First-principles data

formula; symmetry; case; method; remark; result
GaAs (gallium(III) arsenide); -; substitutional Zr impurity at the Ga site, charge +1, no free-carrier scattering, 1e20 defects/cm³; PBEsol (partly with r2SCAN force constants) + T-matrix and Boltzmann transport; "the same calculation in r2SCAN missed its lab check on dopants that give free carriers; the defect's scattering is probably a little low; from a small supercell, whose images affect the defect strongly"; κ_lat at 300 K with the defect modeled as a pure force-constant perturbation 19.6 W/m·K
cubic diamond (carbon); -; substitutional Rh, charge +1, no free-carrier scattering, 1e20 defects/cm³; PBEsol (partly with r2SCAN force constants) + T-matrix and Boltzmann transport; "the same calculation in r2SCAN missed its lab check on dopants that give free carriers; from a small supercell, whose images affect the defect strongly"; "phonon thermal conductivity kph at 300 K for a Casimir length of 20 nm 65.3 W/m·K; phonon thermal conductivity kph at 300 K for a Casimir length of 100 nm 182 W/m·K; phonon thermal conductivity kph at 300 K for a Casimir length of 1000 nm 353 W/m·K"
MgO (magnesia); -; substitutional Cu impurity at the Mg site, charge -1, no free-carrier scattering, 1e20 defects/cm³; PBEsol (partly with r2SCAN force constants) + T-matrix and Boltzmann transport; "the same calculation in r2SCAN missed its lab check on dopants that give free carriers; the defect's scattering is probably a little low"; "phonon thermal conductivity kph at 300 K for a Casimir length of 20 nm 17.7 W/m·K; phonon thermal conductivity kph at 300 K for a Casimir length of 100 nm 27.8 W/m·K; phonon thermal conductivity kph at 300 K for a Casimir length of 1000 nm 35.9 W/m·K"
rutile stannic oxide; -; substitutional Ni impurity at the Sn site, neutral, averaged over directions; PBEsol (partly with r2SCAN force constants) + T-matrix and Boltzmann transport; the same calculation in r2SCAN missed its lab check; "lattice thermal conductivity at 300 K for a defect concentration of 1 × 10¹⁷ cm⁻³ 38.4 W/m·K; lattice thermal conductivity (LTC) with 1 × 10^18 defects/cm^3 at T = 300 K 38.3 W/m·K; κ_lat(300 K) at a defect concentration of 1×10¹⁹ cm⁻³ 37.4 W/m·K; lattice contribution to the thermal conductivity at 300 K with 1 × 10²⁰ defects per cm³ 31.4 W/m·K; κ_lat(300 K) at a defect concentration of 1×10²¹ cm⁻³ 17.5 W/m·K"
4H-SiC; P63mc; Pd on Si's site, 4H polytype, hexagonal (h) Si site, charge -1, 3 unpaired electrons, no free-carrier scattering, averaged over directions; r2SCAN + T-matrix and Boltzmann transport; "this method missed its lab check on dopants that give free carriers; the defect's scattering is probably a little low; leaves out scattering by the defect's spin or reorientation; rough, as it's largely extrapolated to long waves"; κ_lat(300 K) at a defect concentration of 1×10²¹ cm⁻³ 56.1 W/m·K
α-aluminium oxide; No. 167; substitutional Cr impurity at the Al site, neutral, 3 unpaired electrons, 1e20 defects/cm³, averaged over directions; HSE06 (partly with r2SCAN force constants) + T-matrix and Boltzmann transport; "the same calculation in r2SCAN missed its lab check; leaves out scattering by the defect's spin or reorientation"; "lattice thermal conductivity at 300 K with defect scattering from the mass difference only 35.1 W/m·K; κ_lat at 300 K with the defect modeled as a pure force-constant perturbation 36.5 W/m·K"
rutile germanium oxide; No. 136; substitutional C impurity at the O site, neutral, 1e20 defects/cm³, averaged over directions; HSE06 (partly with r2SCAN force constants) + T-matrix and Boltzmann transport; "the same calculation in r2SCAN missed its lab check; the change in the bonds probably reaches beyond the atoms calculated"; "lattice thermal conductivity at 300 K with defect scattering from the mass difference only 52.3 W/m·K; κ_lat at 300 K with the defect modeled as a pure force-constant perturbation 45.9 W/m·K"
GaN (gallium(III) nitride); -; substitutional Hg impurity at the Ga site, charge -1, no free-carrier scattering, 1e20 defects/cm³, averaged over directions; HSE06 (partly with r2SCAN force constants) + T-matrix and Boltzmann transport; "the same calculation in r2SCAN missed its lab check on dopants that give free carriers; the defect's scattering is probably a little low; from a small supercell, whose images affect the defect strongly"; "phonon thermal conductivity kph at 300 K for a Casimir length of 20 nm 16.9 W/m·K; phonon thermal conductivity kph at 300 K for a Casimir length of 100 nm 36.2 W/m·K; phonon thermal conductivity kph at 300 K for a Casimir length of 1000 nm 59.2 W/m·K"